tetragonal SrAg<sub>3</sub>Ga(100) [#107], 9.4 Å thick
functional: r²SCAN
work function: 3.6 eV

Co2Pt, (001) film, about 11 Å thick, with Ni for the outermost Co
functional: HISS
remark: doubtful: the cells may be in different spin or electronic states, so their differences needn't come from the stated change
work function: 4.6 eV

LaPdCd [P-62m], (10-10) surface, 6.6 Å film
functional: r²SCAN+D3(BJ)-ATM+SOC
work function: 2.9 eV

tetragonal RuIr<sub>2</sub>NiAl<sub>4</sub>(110) [#99], 6.3 Å thick
functional: HSE
work function: 4.9 eV

hexagonal Al<sub>5</sub>Si(10-10) [#189], 16.9 Å thick
functional: HSE
work function: 4.1 eV

Mo2ReS4Se2 [Cm, No. 8], two-dimensional (2D) nanosheet, 1 monolayer
functional: rev-vdW-DF2
work function: 4.3 eV

D024 ZrPd<sub>3</sub>(0001), 16.1 Å thick
functional: r²SCAN
work function: 4.6 eV

tetragonal YGeS(100) [#139], 3.7 Å thick
functional: r²SCAN
work function: 4.5 eV